HSE06 gives BaCaZn (space group P4/nmm) (remark: doubtful: it includes the strain energy of another functional's geometry) an E_form of -0.1 eV per atom.

PET-OMat-S (machine-learned potential) predicts that Pt10PbGeP2 (space group I4/mmm, #139) has an E_form of -0.3 eV per atom.

PBEsol+D3(BJ) predicts that Ca6Mg5Al (space group Immm, #71) (remark: doubtful: it includes the strain energy of another functional's geometry) has an E_form of -0.1 eV per atom.

HSE06 predicts that LiBa2Sr2Bi3O12 (space group Fmmm, #69) has an E_form of -1.8 eV per atom.

LDA predicts that Sc7BiO4S8 (space group I4mm, #107) (remark: doubtful: it includes the strain energy of another functional's geometry) has an E_form of -2.4 eV per atom.

mBEEF predicts that Ge5Si (space group C2/m, #12) (remark: doubtful: it includes the strain energy of another functional's geometry) has an E_form of 0.0 eV per atom.

HSE06 predicts that Nb4Mo8Ir3Rh (space group Cm, #8) (remark: doubtful: it includes the strain energy of another functional's geometry) has an E_form of -0.2 eV per atom.

r2SCAN predicts that Al2SeSTe (space group Cc, #9) has an E_form of -1.0 eV per atom.

PBEsol predicts that ordered BaZn2Si1.5Ge0.5O7 (space group Pm, #6) has an E_form of -2.4 eV per atom.

r2SCAN gives YCuSTe (space group P21/c) an E_form of -1.4 eV per atom.

PBEsol predicts that ordered Zr1.5Ti0.5CoNiGe2 (space group Pm, #6) has an E_form of -0.8 eV per atom.

BEEF-vdW predicts that MoSi3C4 (space group Pmm2, #25) has an E_form of 0.1 eV per atom.

PBEsol gives MnRhNiAl (space group F-43m, #216) an E_form of -0.5 eV per atom.

r2SCAN+rVV10 gives PtNi2Te3Se2S (space group P1, #1) an E_form of -0.3 eV per atom.

r2SCAN+D3(BJ) predicts that Hf2TiSnTe2S6 (space group Pm, #6) has an E_form of -1.3 eV per atom.

GAM predicts that ZrPtZnIn (space group F-43m) (remark: doubtful: it includes the strain energy of another functional's geometry) has an E_form of -0.5 eV per atom.

PBEsol gives NbVAs2Te2 (space group C2/c) an E_form of -0.4 eV per atom.

rev-vdW-DF2 predicts that TaMo5 (space group P-3m1, #164) (remark: doubtful: it includes the strain energy of another functional's geometry) has an E_form of -0.1 eV per atom.

AM05 predicts that ordered Sc0.2In0.2Ga0.2Al0.4N (space group C2221, #20) (remark: doubtful: it includes the strain energy of another functional's geometry) has an E_form of -1.1 eV per atom.

rev-vdW-DF2 gives Sn2BiSbSe6 (space group R3) an E_form of -0.3 eV per atom.

GAM gives K2PbMo2O8 (space group R-3m, #166) an E_form of -1.8 eV per atom.

HSE06 gives RbCoBiCl6 (space group P312, #149) an E_form of -1.4 eV per atom.

r2SCAN predicts that Ni3Bi2Te2 (space group C2/m, #12) has an E_form of -0.1 eV per atom.

PBEsol predicts that Pd3AgAu4In4 (space group P3m1) has an E_form of -0.3 eV per atom.

r2SCAN+D3(BJ) gives LaCuO3 (space group Pbcm, #57) an E_form of -2.3 eV per atom.

PBEsol gives BeHg5Te6 (space group Cm, #8) an E_form of -0.2 eV per atom.

PBEsol predicts that LaPdZn2Si (space group Imm2, #44) has an E_form of -0.6 eV per atom.

r2SCAN predicts that ThZn4 (space group I4/mmm, #139) has an E_form of -0.3 eV per atom.

vdW-DF-cx predicts that a 2D sheet of ordered W0.4Mo0.6S2 (space group Cm, #8) (1 layer) (remark: doubtful: it includes the strain energy of another functional's geometry) has an E_form of -1.0 eV per atom.

BEEF-vdW gives Fe7InN2 (space group Fm-3m, #225) an E_form of 0.0 eV per atom.

r2SCAN predicts that V5Rh4Pd (space group P4/mmm) has an E_form of -0.4 eV per atom.

SevenNet-l3i5+D3(BJ) (machine-learned potential) predicts that Sb3AsS6 (space group P21/m, #11) has an E_form of -0.3 eV per atom.